{"formula": "MgTiIrGa", "sg": "F-43m, no. 216", "xc": "GGA-PBEsol", "harmonic mean of the directional hole effective masses [mₑ]": 0.707, "shear modulus (VRH average) [GPa]": 60.87, "aggregate Young's modulus Y (VRH) [GPa]": 162.2, "elastic modulus C11 [GPa]": 190.9, "elastic modulus C12 [GPa]": 146.5}
{"formula": "ordered Si0.5Sn0.5", "sg": "Imm2, no. 44", "case": "uniaxial ε_[001] = -4.5%, ε⊥ = 0", "xc": "HSE", "calculated smallest direct gap [eV]": 0.196}
{"formula": "InS", "sg": "Pnnm, no. 58", "case": "(001) plane strained biaxially by +1%", "xc": "GGA-PBEsol", "static dielectric constant κ": 18.5}
{"formula": "HfTaIn4", "sg": "P4/mmm, no. 123", "xc": "HSE", "E_form [eV per atom]": -0.04}
{"formula": "In3Au4Zn", "sg": "P4/mmm, no. 123", "xc": "PET-MAD-S 1.6 (machine-learned potential)", "V/N [Å³/atom]": 19.0}
{"formula": "Ti3Mo", "sg": "Cmcm, no. 63", "xc": "GGA-PBEsol", "remark": "without LO-TO splitting", "maximum zone-center phonon frequency (no LO-TO splitting) [cm-1]": 271}
{"formula": "ZrPb", "sg": "Cmcm, no. 63", "xc": "GGA-PBEsol", "lowest optical phonon frequency at Γ (imaginary shown as negative) [cm-1]": 33.39}
{"formula": "Ti6CuTe2", "sg": "P-62m", "xc": "SG4", "calculated band-gap energy [eV]": 0.00}
{"formula": "TiTa5", "sg": "P2/m, no. 10", "xc": "GGA-PBEsol", "V/N [Å³/atom]": 17.5}
{"formula": "NaAgAl2S4", "sg": "I-4, no. 82", "case": "(001) plane strained biaxially by +1%", "xc": "HSE", "strain component in the direction normal to (001) [%]": -1.671}
{"formula": "LuCu4In", "sg": "F-43m, no. 216", "case": "(001) plane strained biaxially by +3.6%, remaining dimensions unchanged", "xc": "r²SCAN", "density of states within about 0.2 eV of the Fermi energy [states/eV per atom]": 0.116, "elastic strain energy [meV atom⁻¹]": 30.14, "average in-plane stress (σxx + σyy)/2 (tensile > 0) [GPa]": 8.177}
{"formula": "KTlSe3", "sg": "Cmc2_1, no. 36", "xc": "B1WC", "V/N [Å³/atom]": 28.6}
{"formula": "La2Al3Si", "sg": "Pmm2, no. 25", "xc": "r2SCAN+D3(BJ)", "E_form [eV per atom]": -0.63}
{"formula": "Sc2SnSiO7", "sg": "Cm", "xc": "MACE-MPA-0 (machine-learned potential)", "lowest optical phonon frequency at Γ (imaginary shown as negative) [cm-1]": 61.58}
{"formula": "Ca2Sc2O5", "sg": "C2/m, no. 12", "xc": "r2SCAN+D3(BJ)", "electron band mass [mₑ]": 0.87}
{"formula": "TiRuAl2", "sg": "F-43m, no. 216", "xc": "LDA", "elastic modulus C44 [GPa]": 122.7, "Poisson's ratio (Voigt–Reuss–Hill average)": 0.356}